When Rb₂MgCrF₆ in I4/mmm is calculated with r2SCAN+U, the ab-plane effective electron mass is 3.0 m0. When MgNi2O4 in C2/m is calculated with r2SCAN+U, the conduction-band effective mass at 14° from the normal to the (001) plane is 1.1 m0, the conduction-band effective mass at 14° from the a axis is 1.1 m0 and the electron m* (∥ b) is 1.3 m0. We ran r2SCAN+U on K₂NaNiF₆ in I4/mmm and found that its ab-plane effective electron mass is 3.1 m0. We ran r2SCAN on CaCuPtO₄ in C2/c and found that its me* at 6° from c is 2.7 m0, its electron m* (∥ b) is 9.7 m0 and its electron mass in a direction 6° away from the perpendicular to the b–c plane is 31 m0. We ran r2SCAN+U on CaVO3 in C2/c and found that its electron effective mass along c is 0.47 m0, its electron m* (∥ b) is 0.54 m0 and its conduction-band effective mass along the bc-plane normal is 9.7 m0. When FrCuMnF₆ in P1̄ is calculated with r2SCAN+U, the electron effective mass along [110] is 4.6 m0, the me* (8° from [11̄0]) is 9.1 m0 and the conduction-band effective mass at 8° from the normal to the (001) plane is 35 m0. We ran r2SCAN+U+rVV10 on RbTlFe2I8 in C2/m and found that its me* (7° from [101̄]) is 14 m0, its electron m* (∥ b) is 14 m0 and its conduction-band effective mass at 21° from the normal to the (001) plane is 17 m0. We ran r2SCAN on NaMn5S8 in P1 and found that its me* (25° from [11̄1̄]) is 1.2 m0, its me* (29° from [110]) is 1.5 m0 and its me* at 16° from c is 3.6 m0.